Calculated properties

1. CaMnO2 (space group R-3m): r²SCAN+U (remark: without LO-TO splitting) top optical phonon 492 cm-1
2. Na2Dy2B2TeO10 (space group P2_1/c): r2SCAN (remark: without LO-TO splitting) top optical phonon 1378 cm-1